Computed values

Calculations on VPd7 (space group I4/mmm, tetragonal) with HSE06 hybrid DFT yield a second-order elastic constant C33 of 248.0 GPa, a second-order elastic constant C44 of 93.51 GPa, an isotropic Poisson ratio (VRH) of 0.331, a speed of sound (longitudinal, polycrystalline) of 4.991 km/s, a transverse elastic wave velocity in the polycrystal of 2.511 km/s and a Debye temperature from elastic constants of 343.3 K.

With DFT (PBEsol), we obtain for CaIn2P2 (space group R-3m, rhombohedral) a second-order elastic constant C33 of 107.1 GPa, a second-order elastic constant C44 of 32.75 GPa, an isotropic Poisson ratio (VRH) of 0.243, a speed of sound (longitudinal, polycrystalline) of 4.872 km/s, a transverse elastic wave velocity in the polycrystal of 2.840 km/s and a Debye temperature from elastic constants of 324.0 K.

With r2SCAN meta-GGA, we obtain for CoIn2 (space group I4/mcm) (remark: doubtful) a second-order elastic constant C33 of 232.5 GPa, a second-order elastic constant C44 of 40.59 GPa, an isotropic Poisson ratio (VRH) of 0.276, a speed of sound (longitudinal, polycrystalline) of 4.551 km/s, a transverse elastic wave velocity in the polycrystal of 2.530 km/s and a Debye temperature from elastic constants of 313.4 K.

With DFT (PBEsol), we obtain for TiMnGa (space group I4mm, tetragonal) a second-order elastic constant C33 of 242.9 GPa, a second-order elastic constant C44 of 102.8 GPa, an isotropic Poisson ratio (VRH) of 0.274, a speed of sound (longitudinal, polycrystalline) of 6.401 km/s, a transverse elastic wave velocity in the polycrystal of 3.572 km/s and a Debye temperature from elastic constants of 500.2 K.